DFT results

crystal; case; functional; remark; result
P2O5-SiO2 glass with an atomic ratio Si:P of 8:1 (model composition Si32P4O74); reaction P-O + H2O → P-OH + H-O of one molecule with one P-O bond, initial state with the molecule next to one representative site: d(P–O) = 1.59 Å, ∠P–O–P = 133°, attacked P neighbors 4 O, leaving O neighbors 2 P; r2SCAN+rVV10; the glass is a bond-switching model; "leaving-group distance d(P–O_lg) at the attacked P 1.59 Å; d(P–O) between the attacked atom and the O from the molecule 3.64 Å; distance of the transferred hydrogen atom from the molecule's oxygen atom 0.97 Å; distance d(O–H) between the leaving and transferred atoms 3.85 Å"
Y in place of Hf paired with a vacancy of O at the 180° domain wall on (100) in polar orthorhombic (Pca21) Hf0.5Zr0.5O2; with the tetragonal pattern reversed and the polar layers in register, cations ordered in planes that alternate along c, charge +1, defect at (0, 0, 0) and (0.25, -0.25, -0.25) of the non-polar parent's cell, 3-fold O site, one defect per 51 Å² of wall, wall moving with oxygen crossing the cation plane; r2SCAN on r2SCAN+rVV10 geometries; not checked against measurements; clean-wall barrier for an equal wall area 0.105 eV